DFT results

| Crystal | Space group | Case | Functional | Result | measured |
|---|---|---|---|---|---|
| Mo₂Au | #164 | - | EAM (force field) | G_VRH 78.72 GPa; Hill-averaged Young's modulus 209.6 GPa; max. Γ phonon freq. (computed cell) 225.1 cm-1; Poisson's ratio from the Hill-averaged bulk and shear moduli 0.332; speed of sound (longitudinal, polycrystalline) 4.891 km/s; transverse sound velocity v_t of the polycrystalline aggregate 2.455 km/s | - |
| RhCo3 | P-6m2 | - | PBE | cell length a 2.591 Å; length of lattice vector c 8.197 Å; ρ 9.744 g/cm^3; average nearest-neighbor distance ⟨d_NN⟩ 2.499 Å; average distance between Rh and its 12 nearest neighbours 2.599 Å | - |
| TaWS4 | P-6m2 | Sb substituting for Ta, 1 in 4 | PBE+D3(BJ) | cell length a 3.267 Å; length of lattice vector c 12.05 Å; average of the 6 shortest interatomic distances from the doping site 2.597 Å; relative change in volume per atom 2.660 % | - |
| Cr₃Te | #225 | (110) face, 8.3 Å film | LDA | net magnetic moment μ 0.15 μB per atom | - |
| MgO | Fm-3m | (001) surface, 17.0 Å film | PBE | electron affinity χ 1.60 eV | MgO (rocksalt, Fm-3m): electron affinity 0.85 eV (300 K) |
| Ti₃Co₃Ge₂Si | #143 | Ga dopant on a Ge site (next to 6 Co and 3 Ti), 1 in 6 | LDA | density of states N(E) averaged over approximately E_F ± 0.4 eV 0.750 states/eV per atom | - |
| CaMg₅W₂O₁₂ | #2 | - | MACE-MPA-0 (machine-learned potential) | volume 11.4 Å³/atom | - |
| CdZn₅TeS₂Se₃ | #8 | - | HSEsol | computed electronic band gap 1.72 eV | - |
| Ru₂Cu₃Al₅ | #12 | (110) face, 7.9 Å film | r2SCAN | density of states N(E) averaged over approximately E_F ± 0.2 eV 0.335 states/eV per atom | - |
| WMoSTe₃ | #44 | - | rev-vdW-DF2 | E_f -0.32 eV/atom | - |
| W₃MoO₈ | #44 | - | PBE+D3(BJ) | E_f -1.90 eV/atom | - |
| Mg2CdZnO4 | R-3m | neutral Zn vacancy, 32-atom cell | PBEsol | total spin magnetic moment of the cell 2.001 μ_B; largest on-site spin moment 0.176 μ_B | - |